DFT results

4H-SiC, pair made of chlorine substituting for carbon and a carbon self-interstitial (Cl<sub>C</sub>–C<sub>i</sub>), h configuration on the C sublattice, M(q = 0) = 1 μ_B, M(q = -1) = 0 μ_B
functional: HSE06 + one-dimensional multiphonon theory
remark: it has rearranged away from the named sites; such values missed their lab check badly, and real capture can be far faster
electron trapping cross-section at room temperature, direct multiphonon mechanism, trap charge 0 before capture: 1.5e-14 cm²
electron trapping cross-section at 150 K, direct multiphonon mechanism, trap charge 0 before capture: 2.3e-14 cm²
electron trapping cross-section at 450 K, direct multiphonon mechanism, trap charge 0 before capture: 1.1e-14 cm²
direct multiphonon electron capture coefficient at room temperature for the defect in charge state 0: 3e-07 cm³/s
apparent activation energy for thermally activated electron capture, from σ<sub>n</sub>(T) near 300 K, capture at charge 0: -0.02 eV